Calculations on the cubic ZrRu(111)/tetragonal FePt(101) interface with r2SCAN+rVV10 yield an ideal work of separation of 4.02 J/m2, a minimum atom–atom distance between film and substrate of 2.50 Å and a contact potential difference Φ(ZrRu) − Φ(FePt) of -0.666 eV. With r2SCAN+rVV10, we obtain for the hexagonal WC(10-11)/hexagonal MnAs(10-10) interface an ideal work of separation of 2.33 J/m2, a minimum atom–atom distance between film and substrate of 2.19 Å and a contact potential difference Φ(WC) − Φ(MnAs) of -0.617 eV. Calculations on the orthorhombic Sb2Se3(100)/rhombohedral Al2O3(0001) interface with r2SCAN+rVV10 yield an ideal work of separation of 0.381 J/m2, a minimum atom–atom distance between film and substrate of 2.55 Å and an interface dipole of -0.740 eV. With r2SCAN+rVV10, we obtain for the monoclinic Ga2O3(100)/rhombohedral CuAlO2(01-12) interface an ideal work of separation of 1.38 J/m2, a minimum atom–atom distance between film and substrate of 1.91 Å and an interface dipole of -0.703 eV. With r2SCAN+rVV10, we obtain for the tetragonal GeO2(100)/cubic LiF(100) interface, fit 2 an ideal work of separation of 0.390 J/m2, a minimum atom–atom distance between film and substrate of 2.08 Å and an interface dipole of 0.144 eV. Calculations on Pm-3m YMg(100) on Cmc21 Ca3Ti2O7(100) with r2SCAN+rVV10 (remark: this method failed a lab check: work of separation) yield an ideal work of separation of 2.28 J/m2. With r2SCAN+rVV10, we obtain for Pbcm TlF(100) on Fm-3m NdN(100) an ideal work of separation of 0.434 J/m2, a minimum atom–atom distance between film and substrate of 3.66 Å and an interface dipole of 0.177 eV. Calculations on the orthorhombic SrRuO3(010)/orthorhombic CaSnO3(010) interface with r2SCAN+rVV10 (remark: this method failed a lab check: work of separation) yield an ideal work of separation of 2.96 J/m2. With r2SCAN+rVV10, we obtain for I-4 ZnGa2S4(100) on Cmcm Ta3N5(110) an ideal work of separation of 0.692 J/m2, a minimum atom–atom distance between film and substrate of 1.97 Å and an interface dipole of 1.69 eV. Calculations on the cubic CdTe(110)/tetragonal CuAlS2(110) interface with r2SCAN+rVV10 yield an ideal work of separation of 0.290 J/m2, a minimum atom–atom distance between film and substrate of 2.60 Å and an interface dipole of -0.422 eV. With r2SCAN+rVV10, we obtain for the trigonal Mg3Sb2(0001)/cubic BaF2(111) interface an ideal work of separation of 1.13 J/m2, a minimum atom–atom distance between film and substrate of 1.99 Å and an interface dipole of 1.61 eV. With r2SCAN+rVV10, we obtain for the orthorhombic Ba2ZnBi2(010)/triclinic HfZrO4(001) [baddeleyite (001)] interface an ideal work of separation of 1.03 J/m2, a minimum atom–atom distance between film and substrate of 2.67 Å and an interface dipole of -1.11 eV. With r2SCAN+rVV10, we obtain for the tetragonal Li2CN2(101)/cubic Ge(110) interface an ideal work of separation of 0.543 J/m2, a minimum atom–atom distance between film and substrate of 2.00 Å and an interface dipole of -1.87 eV. Calculations on P63/mmc WS2(0001) on P-3m1 CaMg2N2(0001) with r2SCAN+rVV10 yield an ideal work of separation of 0.521 J/m2, a minimum atom–atom distance between film and substrate of 2.84 Å and an interface dipole of 0.995 eV. With r2SCAN+rVV10, we obtain for the trigonal BaMg2Sb2(10-11)/trigonal Sm2O2S(01-11) interface an ideal work of separation of 0.731 J/m2, a minimum atom–atom distance between film and substrate of 1.96 Å and an interface dipole of 0.282 eV. With r2SCAN+rVV10, we obtain for the hexagonal MgB2(0001)/hexagonal NbSe2(0001) interface an ideal work of separation of 1.99 J/m2, a minimum atom–atom distance between film and substrate of 2.46 Å and a contact potential difference Φ(MgB2) − Φ(NbSe2) of -1.47 eV. With r2SCAN+rVV10, we obtain for the hexagonal Hf(10-11)/tetragonal NbGa3(101) interface an ideal work of separation of 3.68 J/m2, a minimum atom–atom distance between film and substrate of 2.64 Å and a contact potential difference Φ(Hf) − Φ(NbGa3) of -0.456 eV. Calculations on the tetragonal TiAl(110)/tetragonal LaCuOSe(102) interface with r2SCAN+rVV10 (remark: this method failed a lab check: work of separation) yield an ideal work of separation of 1.68 J/m2. Calculations on a CuAu(101) coating on ζ-Fe2N-type Mo2C(111) with r2SCAN+rVV10 yield an ideal work of separation of 2.98 J/m2, a Wad (capped at 2γ_metal) of 2.81 J/m2, an equilibrium contact angle of 0 deg and an interfacial separation of 1.40 Å. Calculations on the cubic Ca(100)/trigonal La2O2S(01-11) interface with r2SCAN+rVV10 (remark: this method failed a lab check: work of separation) yield an ideal work of separation of 1.04 J/m2. With r2SCAN+rVV10, we obtain for the cubic Nb(110)/rhombohedral GaF3(10-14) interface (remark: this method failed a lab check: work of separation) an ideal work of separation of 2.47 J/m2. Calculations on the orthorhombic CaAg(010)/orthorhombic Ru2Si(100) interface with r2SCAN+rVV10 yield an ideal work of separation of 2.79 J/m2, a minimum atom–atom distance between film and substrate of 2.72 Å and a contact potential difference Φ(CaAg) − Φ(Ru2Si) of -1.64 eV. With r2SCAN+rVV10, we obtain for the trigonal MgBe2N2(10-11)/tetragonal Cu2CdGeTe4(103) interface an ideal work of separation of 0.452 J/m2, a minimum atom–atom distance between film and substrate of 1.98 Å and an interface dipole of -0.719 eV. With r2SCAN+rVV10, we obtain for the cubic Mg3NF3(100)/monoclinic Ga2O3(100) interface an ideal work of separation of 1.92 J/m2, a minimum atom–atom distance between film and substrate of 2.00 Å and an interface dipole of -0.533 eV. Calculations on the trigonal CaI2(0001)/rhombohedral KNdTe2(0001) interface with r2SCAN+rVV10 yield an ideal work of separation of 0.180 J/m2, a minimum atom–atom distance between film and substrate of 3.73 Å and an interface dipole of 0.521 eV. With r2SCAN+rVV10, we obtain for I41/amd Sn(110) on Pnma Ni3B(010), fit 2 an ideal work of separation of 3.41 J/m2, a minimum atom–atom distance between film and substrate of 2.45 Å and a contact potential difference Φ(Sn) − Φ(Ni3B) of -0.367 eV. With r2SCAN+rVV10, we obtain for the orthorhombic ThSe2(101)/tetragonal BaTiO3(210) interface, fit 3 an ideal work of separation of 1.18 J/m2, a minimum atom–atom distance between film and substrate of 2.13 Å and an interface dipole of 1.60 eV. Calculations on the cubic Au(111)/trigonal Ni2In3(0001) interface with r2SCAN+rVV10 yield an ideal work of separation of 2.11 J/m2, a minimum atom–atom distance between film and substrate of 2.62 Å and a contact potential difference Φ(Au) − Φ(Ni2In3) of 0.802 eV. With r2SCAN+rVV10, we obtain for the tetragonal CuGaSe2(110)/tetragonal AlGaAs2(100) [zincblende (110)] interface an ideal work of separation of 1.54 J/m2, a minimum atom–atom distance between film and substrate of 2.35 Å and an interface dipole of 0.0494 eV. Calculations on P42/nmc HfO2(100) on F-43m ZnS(100) with r2SCAN+rVV10 yield an ideal work of separation of 1.16 J/m2, a minimum atom–atom distance between film and substrate of 1.96 Å and an interface dipole of -0.887 eV. With r2SCAN+rVV10, we obtain for a K(110) coating on anti-CdI2-type Ta2C(0001) an ideal work of separation of 1.20 J/m2, a Wad (capped at 2γ_metal) of 0.265 J/m2, an equilibrium contact angle of 0 deg and an interfacial separation of 3.21 Å. Calculations on the orthorhombic Gd3NbO7(010)/orthorhombic ZnAs(100) interface with r2SCAN+rVV10 yield an ideal work of separation of 1.08 J/m2, a minimum atom–atom distance between film and substrate of 2.02 Å and an interface dipole of -0.689 eV.